Formula; Symmetry; Method; G [GPa]; Young's modulus of elasticity [GPa]; Poisson's coefficient ν; Mass per unit volume [g cm⁻³]; Bulk modulus [GPa]; Universal elastic anisotropy index
WMnAl2; P4mm; r2SCAN meta-GGA; 131; 321; 0.22; 8.94; 193; 0.92